Task: estimate the LDA result for a neutral missing scandium atom (v_Sc) in tetragonal Ga10NiCoSc2 (space group P4/mmm, tetragonal) (28-atom cell).
Answer: DOS near E_F (about ±0.4 eV) 0.359 states/eV per atom

Task: estimate the r2SCAN result for aluminum substituting for silicon (Al_Si) (site 1 of 2) in monoclinic ordered MoCoGe0.25Si0.75 (space group C2, monoclinic) (1 in 9).
Answer: DOS near E_F (about ±0.4 eV) 0.669 states/eV per atom

Q: What does LDA give for Ru5Rh3Co4 (space group P3m1)?
A: The DOS near E_F (about ±0.4 eV) is 1.123 states/eV per atom, the spin polarization P close to the Fermi level is -6.16 % and the maximum site-projected spin moment is 1.613 μB.

Task: estimate the PBEsol result for tin substituting for germanium (Sn_Ge) in tetragonal CuAuSrGe2 (space group I-4m2, tetragonal) (1 in 10).
Answer: DOS near E_F (about ±0.4 eV) 0.329 states/eV per atom

Task: estimate the HSE06 result for monoclinic Au2Ba8P (space group C2/m, monoclinic).
Answer: DOS near E_F (about ±0.4 eV) 0.898 states/eV per atom

Q: What does PBEsol give for neutral interstitial oxygen (O_i) in cubic Zn7Pd (space group Fm-3m, cubic) (32-atom cell)?
A: The DOS near E_F (about ±0.4 eV) is 0.247 states/eV per atom.

Q: What does r2SCAN+D3(BJ) give for Y3PSb2 (space group C2/m)?
A: The DOS near E_F (about ±0.4 eV) is 0.142 states/eV per atom.

Q: What does N12 give for a neutral missing molybdenum atom (v_Mo) in rhombohedral ordered W0.875Mo0.125 (space group R-3m, rhombohedral) (32-atom cell) (remark: doubtful)?
A: The DOS near E_F (about ±0.4 eV) is 0.478 states/eV per atom.

Q: What does LDA (VWN) give for a neutral cobalt-on-molybdenum antisite (Co_Mo) in cubic AlCo2Mo (space group Fm-3m, cubic) (32-atom cell)?
A: The DOS near E_F (about ±0.4 eV) is 1.143 states/eV per atom, the spin polarization P close to the Fermi level is -16.45 %, the net spin magnetic moment per cell is 18.77 μB and the maximum site-projected spin moment is 1.522 μB.

Task: estimate the r2SCAN result for Cu5Zn6 (space group Immm).
Answer: DOS near E_F (about ±0.4 eV) 0.272 states/eV per atom

Task: estimate the HSE06 result for silver substituting for nickel (Ag_Ni) in rhombohedral Al3NiTa2 (space group R-3m, rhombohedral) (1 in 4).
Answer: DOS near E_F (about ±0.4 eV) 0.335 states/eV per atom

Task: estimate the vdW-DF-C09 result for Ni substituting for Pt (next to 1 Al, 2 Ge, 4 Pt and 4 Sc) in Sc2Pt4AlGe (space group Amm2) (1 in 12).
Answer: DOS near E_F (about ±0.4 eV) 0.339 states/eV per atom

Q: What does HSE06 give for a neutral missing indium atom (v_In) (site 1 of 2) in orthorhombic In2NAs (space group Pmc2_1, orthorhombic) (32-atom cell)?
A: The DOS near E_F (about ±0.4 eV) is 0.222 states/eV per atom.

Task: estimate the HSEsol result for hexagonal ZnSrSi (space group P6_3/mmc, hexagonal) (remark: doubtful: the average over energy may be far from the value at the Fermi level itself, and can even change the other way).
Answer: DOS near E_F (about ±0.4 eV) 0.164 states/eV per atom

Q: What does r2SCAN give for niobium substituting for titanium (Nb_Ti) (site 4 of 8) in trigonal Al2Ti8C3N3 (space group P3m1, trigonal) (4.17% Nb)?
A: The DOS near E_F (about ±0.4 eV) is 0.386 states/eV per atom.

Task: estimate the HSE06 result for rhombohedral Pt2PdSb2 (space group R-3m, rhombohedral).
Answer: DOS near E_F (about ±0.4 eV) 0.309 states/eV per atom

Q: What does r2SCAN give for tetragonal Au3Cu5Sc2Ca6 (space group I4mm, tetragonal)?
A: The DOS near E_F (about ±0.4 eV) is 0.650 states/eV per atom and the excess enthalpy over a mechanical mixture of P4/mmm Ca3ScAu4 and P4/mmm Ca3ScCu4 is -0.461 meV/atom.

Task: estimate the rVV10 result for a neutral Ta-on-Zr antisite in Hf2Zr2TaSe10 (space group P-3m1) (45-atom cell).
Answer: DOS near E_F (about ±0.4 eV) 0.310 states/eV per atom

Q: What does r2SCAN give for orthorhombic Cu13Pd3 (space group Amm2, orthorhombic)?
A: The DOS near E_F (about ±0.4 eV) is 0.290 states/eV per atom.

Task: estimate the LDA result for rhodium substituting for palladium (Rh_Pd) in delafossite CoPdO2 (25% Rh).
Answer: DOS near E_F (about ±0.4 eV) 0.561 states/eV per atom

Q: What does rVV10 give for hexagonal VSe2 (space group P6_3/mmc, hexagonal)?
A: The DOS near E_F (about ±0.4 eV) is 0.568 states/eV per atom, the spin polarization P close to the Fermi level is -2.61 % and the maximum site-projected spin moment is 0.906 μB.

Q: What does r2SCAN give for rhombohedral Sc3Ge2 (space group R-3, rhombohedral)?
A: The DOS near E_F (about ±0.4 eV) is 0.645 states/eV per atom.

Q: What does HSE06+D3(BJ) give for In3Se4 (space group R-3m)?
A: The DOS near E_F (about ±0.4 eV) is 0.152 states/eV per atom.

Q: What does r2SCAN+SOC give for a neutral iridium-on-platinum antisite (Ir_Pt) in tetragonal PtIr9W2 (space group P4/mmm, tetragonal) (48-atom cell)?
A: The DOS near E_F (about ±0.4 eV) is 0.647 states/eV per atom.